Computed values

r2SCAN meta-GGA gives face-centered cubic Cu(111) coated with a thin melt-quenched TiN film (layer of 43 atoms per nm², mean of 2 samples, 89 Å² surface cell) (remark: a learned potential made the layer) a mean length of the Cu–Ti bonds joining the added atoms to the substrate of 2.92 Å.